Computed values

Task: estimate the r²SCAN result for an isolated Cl impurity in N8 Zr7 [P$\bar{1}$].
Answer: solution energy of Cl on the N site 0.72 eV, heat of solution of chlorine on the nitrogen sublattice at the solubility limit 3.18 eV and volume change per Cl atom substituting for N 9.4 Å³

Task: estimate the r2SCAN+rVV10, against HSE06's band edges result for interstitial F in InAsS3 [Cmc21].
Answer: depth of the donor charge transition level from the CBM 0.99 eV, defect acceptor level above the valence band edge 0.50 eV and trap depth of the deepest defect level, relative to the nearest band edge 0.50 eV

Task: estimate the r2SCAN+rVV10 result for the (03$\bar{3}$2) facet of scandium tellurate [P321] (remark: about 0.4 eV more on a face of like energy).
Answer: semilocal electron affinity χ = E$_{vac}$ − E$_{C}$ 3.83 eV and semi-local DFT ionization potential (IP) 7.57 eV

Q: What does r2SCAN+U give for As8 Fe7 O32 Tc1 [Pm] (remark: the magnetic order is undecided)?
A: The magnetization M is 0.02 μB/atom.

Task: estimate the r²SCAN result for the (130) surface of Ca2ZnP2 [Cmc21].
Answer: surface energy γ 0.82 J/m²

Task: estimate the r²SCAN result for a neutral vacant nickel site (Va$_\text{Ni}$) in Dy2 Ni3 Si5 [Ibam] (under nickel-rich conditions).
Answer: energy of formation 2.12 eV

Task: estimate the r²SCAN result for SrAl2O4 [P21/c].
Answer: G-modulus 47 GPa and Young's modulus of elasticity 121 GPa

Task: estimate the r²SCAN result for In1 Mg2 O6 Ta1 [R3].
Answer: compression modulus 159 GPa

Task: estimate the HSE06, as a correction to r2SCAN result for the (110) facet of Ag3 Li1 O2 [Ibam] (remark: from the mean of two faces 0.5 eV apart).
Answer: electron affinity χ calculated with HSE06 3.69 eV and ionization energy of the lowest-energy surface (HSE06) 5.56 eV

Q: What does r2SCAN+U+rVV10 give for Mg3Cr8SbF48 [P-1]?
A: The G-modulus is 17 GPa and the Young's modulus of elasticity is 41 GPa.

Q: What does r²SCAN give for La9Rh20Si20 [P4/m] (no spin)?
A: The volume is 17.8 Å³ per atom.

Task: estimate the r2SCAN+rVV10 result for the (100) facet of ullmannite-type IrSbS.
Answer: surface energy γ 1.52 J/m²

Q: What does r2SCAN+rVV10 give for Cl1 La4 Ru2 [R$\bar{3}$m]?
A: The calculated density is 6.55 g/cm³, the cohesive energy is 5.28 eV atom⁻¹ and the total DOS at the Fermi energy is 0.467 per eV per atom.

Task: estimate the r²SCAN result for Ni31 Sc1 [I4/mmm].
Answer: G-modulus 97 GPa and Young's modulus of elasticity 252 GPa

Q: What does r²SCAN give for Al2 Nb1 Ti3 [P$\bar{3}$m1]?
A: The G-modulus is 68 GPa and the Young's modulus of elasticity is 175 GPa.

Task: estimate the r2SCANh result for As31 Be16 P1 Si16 [C2].
Answer: magnetization M 0.00 μB/atom